First-principles data

## a 5-atom Nb cluster on a free monolayer of MoS2, with one top S in 16 missing, lowest form found, unreacted with the surface
rev-vdW-DF2 results
remark: the same calculation in r2SCAN+rVV10 missed its lab check; rests on an intact structure that is metastable against reacting with the surface
energy per metal atom referenced to the bulk phase of the metal: 1.84 eV

## adsorbed Ta2 cluster on an α-cristobalite SiO2(101) slab with areal densities of 2.4 nm⁻² for OSi(CH3)3 and 2.4 nm⁻² for OH, lowest-energy geometry found, no chemical reaction with the support
rev-vdW-DF2 results
remark: the same calculation in r2SCAN+rVV10 missed its lab check; may include a change of the surface itself; an atom lies within the surface; rests on an intact structure that is metastable against reacting with the surface; the flat form isn't level
energy per metal atom referenced to the bulk phase of the metal: 5.09 eV
E_bind per atom, free-atom reference (positive = stable): 3.17 eV